DFT results

Be3SeTe3Zn in Pm, no. 6, biaxial ε∥ = -2%, (100) plane; PET-OMAD-S (machine-learned potential); energy relative to the unstrained cell: 7.847 meV/atom; mean in-plane stress, positive in tension: -2.886 GPa
Ba2Br2MgS2 in I4/mmm, no. 139, biaxial ε∥ = +1%, (100) plane; PET-OMat-S (machine-learned potential); energy relative to the unstrained cell: 1.222 meV/atom; mean in-plane stress, positive in tension: 0.641 GPa
AlAs2Ga2InSb2 in Cm, no. 8, uniaxially strained by -2% along [001]; SevenNet-0 (machine-learned potential); energy relative to the unstrained cell: 1.826 meV/atom; uniaxial stress, positive in tension: -1.020 GPa
AsB2Sb in R3m, no. 160, biaxial ε∥ = +2.4%, (0001) plane; r2SCAN; energy relative to the unstrained cell: 16.33 meV/atom; mean in-plane stress, positive in tension: 6.553 GPa
ordered Cd0.5Zn0.5Se in P-4m2, no. 115, biaxial ε∥ = -1%, (001) plane; PBEsol; energy relative to the unstrained cell: 1.084 meV/atom; mean in-plane stress, positive in tension: -0.596 GPa
ZrAl3-type InPd3, biaxial ε∥ = -1%, (100) plane; PBEsol; energy relative to the unstrained cell: 2.030 meV/atom; mean in-plane stress, positive in tension: -2.107 GPa
Au2Ga2SeTe3 in C2, no. 5, biaxial ε∥ = -3.6%, (001) plane; r2SCAN+D3(BJ); energy relative to the unstrained cell: 17.64 meV/atom; mean in-plane stress, positive in tension: -2.858 GPa
cubic indium mononitride, biaxial ε∥ = -4.5%, (110) plane; GFN1-xTB (tight binding); energy relative to the unstrained cell: 28.91 meV/atom; mean in-plane stress, positive in tension: -6.160 GPa
Cd2CuInSe4 in Cm, no. 8, biaxial ε∥ = +2%, (010) plane; PBEsol; energy relative to the unstrained cell: 5.454 meV/atom; mean in-plane stress, positive in tension: 1.684 GPa
GaAlPAs in R3m, -2% uniaxial strain along [0001]; LDA; energy relative to the unstrained cell: 3.950 meV/atom; uniaxial stress, positive in tension: -2.947 GPa
wurtzite cadmium monoxide, uniaxially strained by +1% along [1-100]; PBEsol; energy relative to the unstrained cell: 0.225 meV/atom; uniaxial stress, positive in tension: 0.480 GPa
In2Ga2STe3 in P3m1, -1.5% biaxial strain in the (0001) plane; r2SCAN+D3(BJ); energy relative to the unstrained cell: 3.899 meV/atom; mean in-plane stress, positive in tension: -1.392 GPa
C3GeSi4 in P-43m, no. 215, biaxial ε∥ = -3%, (001) plane; PBEsol+D3(BJ); energy relative to the unstrained cell: 22.81 meV/atom; mean in-plane stress, positive in tension: -9.723 GPa
HfIn4Ta in P4/mmm, no. 123, ε_biax = +2% in the (001) plane, all other strains zero; MACE-MPA-0 (machine-learned potential); energy relative to the unstrained cell: 9.606 meV/atom; mean in-plane stress, positive in tension: 3.230 GPa
Ga2MnNi3 in P-3m1, no. 164, biaxial ε∥ = +1.5%, (0001) plane; SevenNet-0 (machine-learned potential); energy relative to the unstrained cell: 4.596 meV/atom; mean in-plane stress, positive in tension: 3.919 GPa
Ga3InP3Sb in P3m1, no. 156, biaxial ε∥ = +1.6%, (11-20) plane; LDA; energy relative to the unstrained cell: 5.254 meV/atom; mean in-plane stress, positive in tension: 2.318 GPa
ordered SrSe0.8Te0.2 in Immm, no. 71, uniaxially strained by +2.4% along [001]; BEEF-vdW; energy relative to the unstrained cell: 3.193 meV/atom; uniaxial stress, positive in tension: 1.310 GPa
Al2B5N6P in R3m, +3% biaxial strain in the (0001) plane, other dimensions held; r2SCAN; energy relative to the unstrained cell: 26.27 meV/atom; mean in-plane stress, positive in tension: 16.58 GPa
Be3S2Se2Zn in R3m, no. 160, biaxial ε∥ = -1.5%, (0001) plane; r2SCAN; energy relative to the unstrained cell: 4.472 meV/atom; mean in-plane stress, positive in tension: -2.861 GPa
L12 Pd3Sn in Pm-3m, +3% biaxial strain in the (110) plane, other dimensions held; PBEsol; energy relative to the unstrained cell: 31.85 meV/atom; mean in-plane stress, positive in tension: 10.03 GPa
Mg6TiO8 in Fm-3m, -0.75% uniaxial strain along [001]; LDA; energy relative to the unstrained cell: 0.392 meV/atom; uniaxial stress, positive in tension: -1.764 GPa
BaNiO2 in Cmcm, no. 63, strained +1.2% in shear between [001] and [010]; rigid-ion Morse (force field) (remark: doubtful: it relaxed to a cell whose proportions differ from the given one's by over 8%); energy relative to the unstrained cell: 0.249 meV/atom; shear stress: 0.390 GPa
antifluorite dimagnesium silicide, strained +3% in shear between [001] and [110]; r2SCAN; energy relative to the unstrained cell: 3.023 meV/atom; shear stress: 1.530 GPa
GeIn2MgN4 in I-42m, no. 121, ε_biax = -1.5% in the (100) plane, all other strains zero; PET-OMAD-S (machine-learned potential); energy relative to the unstrained cell: 5.970 meV/atom; mean in-plane stress, positive in tension: -4.857 GPa
low cristobalite (silicon(IV) oxide), biaxial ε∥ = +2%, (100) plane; PBEsol; energy relative to the unstrained cell: 0.723 meV/atom; mean in-plane stress, positive in tension: 0.757 GPa
AgCdCuSe4Si in I-4, no. 82, uniaxially strained by +1.2% along [110]; r2SCAN+D3(BJ); energy relative to the unstrained cell: 0.594 meV/atom; uniaxial stress, positive in tension: 0.679 GPa
Ba2AuSb in Fm-3m, +4.5% biaxial strain in the (001) plane, other dimensions held; PBEsol; energy relative to the unstrained cell: 33.73 meV/atom; mean in-plane stress, positive in tension: 3.395 GPa
Cd5Hg2S6Se in Imm2, no. 44, +2% axial strain along [100] at fixed cross-section; PET-OMat-S (machine-learned potential); energy relative to the unstrained cell: 2.615 meV/atom; uniaxial stress, positive in tension: 1.531 GPa
rutile germanium oxide in P4_2/mnm, no. 136, uniaxially strained by +0.8% along [001]; LDA; energy relative to the unstrained cell: 0.790 meV/atom; uniaxial stress, positive in tension: 3.356 GPa
Ga2BAs3 in I-4m2, -1.5% biaxial strain in the (001) plane; r2SCAN; energy relative to the unstrained cell: 4.599 meV/atom; mean in-plane stress, positive in tension: -2.575 GPa
Pb4SnSe2Te3 in R3m, -3% biaxial strain in the (0001) plane; HSEsol+SOC; energy relative to the unstrained cell: 11.64 meV/atom; mean in-plane stress, positive in tension: -2.462 GPa
Au3NbTe4 in P-43m, no. 215, ε_biax = -3% in the (110) plane, all other strains zero; TM; energy relative to the unstrained cell: 14.62 meV/atom; mean in-plane stress, positive in tension: -2.752 GPa